| compound | space group | system | functional | result |
|---|---|---|---|---|
| Pd6Se7Cl | Pm | distant pair | DFT-r2SCAN | a 7.508 Å; lattice parameter b 7.394 Å; c-axis lattice parameter 10.59 Å; shortest Cl···Cl pair distance d_min 6.462 Å |
| SbSeCl | P21/m | - | EV93 | m_e* 0.37 m0 |